Computed values

B20 RuGe (space group P213) | DFT-r2SCAN | density 10.02 g/cm^3 | energy above the convex hull of competing phases 11 meV/atom
CHf$_4$N$_3$ (space group R-3m, rhombohedral) | DFT-r2SCAN | density 13.48 g/cm^3 | energy above the convex hull of competing phases 23 meV/atom | E$_{coh}$ per atom 7.65 eV per atom | DOS(E$_F$) 0.26 per eV per atom
Ba$_6$Ga$_3$O (space group Cmc2$_1$, orthorhombic) | DFT-r2SCAN | density 4.32 g/cm^3 | energy above the convex hull of competing phases 90 meV/atom | E$_{coh}$ per atom 3.13 eV per atom | DOS(E$_F$) 0.36 per eV per atom
V6MnGa (space group Pm-3) | DFT-r2SCAN | density 6.78 g/cm^3 | energy above the convex hull of competing phases 27 meV/atom | E$_{coh}$ per atom 4.43 eV per atom | DOS(E$_F$) 0.55 per eV per atom
rocksalt lanthanum monosulfide (space group Fm-3m, cubic) | DFT-r2SCAN | density 5.56 g/cm^3 | E$_{coh}$ per atom 5.88 eV per atom | DOS(E$_F$) 0.586 per eV per atom [measured: density = 5.75 g/cm³ (cubic), cohesive energy = 281.16 kcal/mol]
Sc3Sb2As (space group Immm) | DFT-r2SCAN | density 5.28 g/cm^3 | energy above the convex hull of competing phases 29 meV/atom | E$_{coh}$ per atom 4.59 eV per atom | DOS(E$_F$) 0.14 per eV per atom
monoclinic silver carbonate | r²SCAN+rVV10 | density 6.32 g/cm^3 | energy above the convex hull of competing phases -85 meV/atom | E$_{coh}$ per atom 4.64 eV per atom [measured: density = 6.1 g/cm³]
BNi$_4$Si (space group P2$_1$/m, monoclinic) | DFT-r2SCAN | density 7.71 g/cm^3 | energy above the convex hull of competing phases 60 meV/atom | E$_{coh}$ per atom 5.27 eV per atom | DOS(E$_F$) 0.32 per eV per atom
BaNb7O9 (space group P4/mmm) | DFT-r2SCAN | density 7.04 g/cm^3 | energy above the convex hull of competing phases -3 meV/atom | E$_{coh}$ per atom 6.79 eV per atom | DOS(E$_F$) 0.21 per eV per atom
Rh$_3$Ru$_5$ (space group Pmm2, orthorhombic) | r²SCAN+rVV10 | density 12.56 g/cm^3 | energy above the convex hull of competing phases 2 meV/atom | E$_{coh}$ per atom 6.36 eV per atom | DOS(E$_F$) 0.91 per eV per atom
scandium tungstate (space group Pbcn, orthorhombic) | DFT-r2SCAN | density 4.43 g/cm^3 | energy above the convex hull of competing phases -8 meV/atom | E$_{coh}$ per atom 6.68 eV per atom [measured: density = 4440 kg/m³]
PdTh (space group Cmcm, orthorhombic) | DFT-r2SCAN | density 11.38 g/cm^3 | energy above the convex hull of competing phases 6 meV/atom | E$_{coh}$ per atom 5.78 eV per atom | DOS(E$_F$) 0.76 per eV per atom